reaction Ru(acac)3(g) + 24 H2O(g) → Ru(s) + 15 CO2(g) + 69/2 H2(g), acac: acetylacetonate by RPBE//rev-vdW-DF2 (remark: this method missed its lab check, putting depositions too far uphill) => ΔE_el for the reaction 10.31 eV, free energy change of the reaction at 200 °C, 1 bar of each gas -9.07 eV, free energy change of the reaction at 300 °C, 1 bar of each gas -11.79 eV, free energy change of the reaction at 400 °C, 1 bar of each gas -14.61 eV
reaction Mo(acac)3(g) + 6 O3(g) → Mo(s) + 9 CO2(g) + 6 CO(g) + 21/2 H2(g), acac: acetylacetonate by rev-vdW-DF2 (remark: this method missed its lab check, putting depositions too far uphill) => ΔE_el for the reaction -32.72 eV, free energy change of the reaction at 200 °C, 1 bar of each gas -46.80 eV, free energy change of the reaction at 300 °C, 1 bar of each gas -49.28 eV, free energy change of the reaction at 400 °C, 1 bar of each gas -51.77 eV